DFT results

| compound | space group | method | remark | ω_max(Γ) [cm-1] |
|---|---|---|---|---|
| L12 Pd3Sn | - | DFT-PBEsol | without LO-TO splitting | 207 |
| YGaAl2N4 | P3m1 | DFT-PBE | without LO-TO splitting | 771 |